Computed values

Crystal; Space group; Method; Remark; Mixing enthalpy (reference states: Sr and Ca, both in space group Fm-3m) [meV atom⁻¹]
Ca1 Sr7; Fm-3m, No. 225; BLYP; doubtful: it includes the strain energy of another functional's geometry; 8.960